Simulation summary

compound & space group & system & theory & calculated electronic band gap [eV] \\
\hline
Pb2HgO2Cl2 & C2/m, No. 12 & - & PBEsol & 2.26 \\
Ge11C & C2 & (100) surface, 12.2 Å film & WC & 0.00 \\